Calculated properties

At the r2SCAN level, the (101̄2) LaCo₄B surface (space group No. 191) shows a vacuum work function of 3.6 eV.
According to r2SCAN, the (101̄0) Ir₃Zn surface (space group No. 194) has a vacuum work function of 5.0 eV.